r2SCAN run on CoAu3Cu2Sn6 (P-3m1), (10-10) surface, 7.2 Å film finished: WF = 4.35 eV
PBE run on Hf2Ga (I4/mcm, No. 140), neutral Ga on the Hf site, 24-atom cell finished: density of states N(E) averaged over approximately E_F ± 0.4 eV = 0.858 states/eV per atom
PBE+rVV10L run on zinc-blende GaSb (F-43m), (110) surface, 4.4 Å film finished: EA = 3.94 eV; vs experimental value: electron affinity = 4.06 eV (single crystal, (110) face, photoelectric threshold minus gap)
RPBE run on Si2CGe (P3m1, No. 156), neutral Si on the Ge site (site 2 of 2), 32-atom cell, from the pure elements (remark: doubtful: it includes the strain energy of another functional's geometry) finished: formation enthalpy = -0.48 eV
rev-vdW-DF2 run on MnFeCl4 (C2/m, No. 12), 2D sheet, 1 layer finished: ΔE_f = -0.93 eV/atom
PBE run on Ni4GeSi3 (Pm, No. 6), neutral Si on the Ge site, 32-atom cell, from the pure elements finished: formation enthalpy = -0.44 eV
r2SCAN run on TiSn3S7Se, 2D sheet finished: unit-cell parameter a = 7.300 angstrom, b = 12.66 angstrom, vertical distance between the top and bottom atoms = 3.031 angstrom
PW91 run on Cd4Hg2SSe5 (P3m1, No. 156), Cl-for-Se substitution (site 5 of 5), 1 in 15 (remark: doubtful: it includes the strain energy of another functional's geometry) finished: ΔE_sub = -0.25 eV